{"compound": "TiN", "space_group": "Fm-3m", "system": "randomly placed Si atoms on Ti sites, 2.9 per 100 lattice sites, or 6% of the Ti sites", "method": "PBEsol", "root-mean-square displacement of atoms from their ideal lattice positions [Å]": 0.07, "largest principal strain against the perfect crystal at equal volume (in any cell, uncertain by up to 2 points) [%]": 0.2}
{"compound": "ditantalum nitride", "space_group": "P3̄m1", "system": "C randomly substituted for N, 9% of N sites, equivalent to 3.0 per 100 total lattice sites", "method": "PBEsol", "root-mean-square displacement of atoms from their ideal lattice positions [Å]": 0.01, "largest principal strain against the perfect crystal at equal volume (in any cell, uncertain by up to 2 points) [%]": 0.2}
{"compound": "Al3 Ni2", "space_group": "P3̄m1", "system": "Al randomly substituted for Ni, 30% of Ni sites, equivalent to 12.0 per 100 total lattice sites", "method": "PBEsol", "remark": "many defects may have changed form on relaxing", "root-mean-square displacement of atoms from their ideal lattice positions [Å]": 0.34, "largest principal strain against the perfect crystal at equal volume (in any cell, uncertain by up to 2 points) [%]": 0.7}
{"compound": "pentamolybdenum trisilicide", "space_group": "I4/mcm", "system": "Mo randomly substituted for Si, 17% of Si sites, equivalent to 6.2 per 100 total lattice sites", "method": "PBEsol", "root-mean-square displacement of atoms from their ideal lattice positions [Å]": 0.10, "largest principal strain against the perfect crystal at equal volume (in any cell, uncertain by up to 2 points) [%]": 0.3}
{"compound": "NiSi", "space_group": "Pnma", "system": "randomly placed interstitial C atoms, 12.0 per 100 lattice sites, begun on the site that a learned potential chose", "method": "PBEsol", "remark": "the interstitials may not be on their most stable site; the lattice partly rebuilt itself on relaxing; a cell changed shape, which a film might not allow", "root-mean-square displacement of atoms from their ideal lattice positions [Å]": 0.49, "largest principal strain against the perfect crystal at equal volume (in any cell, uncertain by up to 2 points) [%]": 3.5, "mean coordination number (CN) of an interstitial with Si atoms": 3.2, "mean coordination number (CN) of an interstitial with Ni atoms": 2.1}
{"compound": "Al3 Li1", "space_group": "Pm3̄m", "system": "Al randomly substituted for Li, 23% of Li sites, equivalent to 5.8 per 100 total lattice sites", "method": "PBEsol", "root-mean-square displacement of atoms from their ideal lattice positions [Å]": 0.01, "largest principal strain against the perfect crystal at equal volume (in any cell, uncertain by up to 2 points) [%]": 0.4}
{"compound": "tungsten carbide", "space_group": "P6̄m2", "system": "B randomly substituted for C, 6% of C sites, equivalent to 2.9 per 100 total lattice sites", "method": "PBEsol", "root-mean-square displacement of atoms from their ideal lattice positions [Å]": 0.01, "largest principal strain against the perfect crystal at equal volume (in any cell, uncertain by up to 2 points) [%]": 0.1}
{"compound": "titanium disilicide", "space_group": "Fddd", "system": "Si randomly substituted for Ti, 19% of Ti sites, equivalent to 6.2 per 100 total lattice sites", "method": "PBEsol", "remark": "many defects may have changed form on relaxing", "root-mean-square displacement of atoms from their ideal lattice positions [Å]": 0.22, "largest principal strain against the perfect crystal at equal volume (in any cell, uncertain by up to 2 points) [%]": 1.7}
{"compound": "hafnium mononitride", "space_group": "Fm3̄m", "system": "randomly distributed N vacancies, 24% of N sites, equivalent to 12.0 per 100 total lattice sites", "method": "PBEsol", "root-mean-square displacement of atoms from their ideal lattice positions [Å]": 0.04, "largest principal strain against the perfect crystal at equal volume (in any cell, uncertain by up to 2 points) [%]": 0.2}
{"compound": "Al2 Lu1", "space_group": "Fd3̄m", "system": "randomly distributed Lu vacancies, 18% of Lu sites, equivalent to 5.9 per 100 total lattice sites", "method": "PBEsol", "root-mean-square displacement of atoms from their ideal lattice positions [Å]": 0.06, "largest principal strain against the perfect crystal at equal volume (in any cell, uncertain by up to 2 points) [%]": 0.3}
{"compound": "tantalum mononitride", "space_group": "Fm3̄m", "system": "C randomly substituted for N, 6% of N sites, equivalent to 2.9 per 100 total lattice sites", "method": "PBEsol", "remark": "the perfect host distorts too; part may come from the host's own distortion", "root-mean-square displacement of atoms from their ideal lattice positions [Å]": 0.15, "largest principal strain against the perfect crystal at equal volume (in any cell, uncertain by up to 2 points) [%]": 2.2}
{"compound": "Al3 Ru2", "space_group": "I4/mmm", "system": "randomly distributed O interstitials, concentration of 12.0 per 100 host sites", "method": "PBEsol", "remark": "a cell changed shape, which a film might not allow", "root-mean-square displacement of atoms from their ideal lattice positions [Å]": 0.24, "largest principal strain against the perfect crystal at equal volume (in any cell, uncertain by up to 2 points) [%]": 8.2, "mean coordination number (CN) of an interstitial with Al atoms": 3, "mean coordination number (CN) of an interstitial with Ru atoms": 0.9}